DFT results

Calculations on the aqueous species Mn(H2PO4)(H2O)5⁺ (octahedral, sextet, ligand bound by 1 phosphoryl O, protonated at phosphoryl O ×2; ligand, in any protonation state: phosphate) with ωB97M-V/SMD//B3LYP-D4 with no outer waters yield a Wiberg bond order from Mn to the ligand's phosphoryl O of 0.20, a lowest Wiberg bond order from Mn to water of 0.14 and a highest Wiberg bond order from Mn to water of 0.15.